Calculated properties

## Gd2Si2O7 (P21/c), (010) surface, 11.0 Å film
r2SCAN meta-GGA results
maximum local spin moment: 6.919 μB

## tetragonal Cu₂CoSnSe₄ (copper cobalt tin selenide) (I4̄2m)
r2SCAN meta-GGA results
maximum local spin moment: 2.312 μB

## rhombohedral In4 Mg1 Mn1 S8 (R3m)
SCAN+rVV10 results
maximum local spin moment: 4.364 μB

## Ag1 Eu1 F1 Se1, (101) slab, about 11 Å thick, with Te for the outermost Se
HSE06 hybrid DFT results
maximum local spin moment: 6.866 μB

## orthorhombic Hf1 O8 Si1 Ti2 (Imm2), V_{Ti}⁰ defect (site 2 of 2), 48-atom cell
SCAN+rVV10 results
remark: doubtful: the cell's symmetry or starting geometry may have kept it from a lower structure
maximum local spin moment: 0.544 μB

## MnCo3 (R-3m), (0001) surface, 15.8 Å film
HSE06 hybrid DFT results
remark: doubtful: the result may owe much to the strain of another method's geometry
maximum local spin moment: 3.887 μB

## orthorhombic O3 Sc1 V1(001) surface (Pnma), 7.5 Å film
r²SCAN+rVV10 results
maximum local spin moment: 1.614 μB

## trigonal Cs1 Mo2 O8 V1(101̄0) surface (P3̄m1), 4.9 Å film
HSE06 hybrid DFT results
maximum local spin moment: 0.376 μB